Calculated properties

crystal, space group, system, theory, remark, isotropic ²⁷Al hyperfine coupling a [MHz], axial ²⁷Al hyperfine coupling b (A∥ = a + 2b) [MHz]
α-Al2O3, R-3c, "C on Al's site next to interstitial O, charge +2, spin 1/2, about C1 symmetry, nucleus: Al with 6 O at 1.79 to 2.10 Å, 1.93 Å from the atom with the most spin", HSE06, the isotropic part lacks core polarization, -14.2, 0.99